Calculated properties

| Formula | Symmetry | Theory | Volume [Å³ per atom] |
|---|---|---|---|
| rhombohedral C1 Ge4 Si3 | No. 160 | r2SCAN | 18.9 |
| hexagonal La2 Sn3 Zn6 | No. 189 | vdW-DF2 | 24.6 |
| HfZrCN | R3m | r2SCAN | 12.3 |
| orthorhombic ordered Sn₀.₅Si₀.₂₅Ge₀.₂₅O₂ | No. 71 | LDA | 10.1 |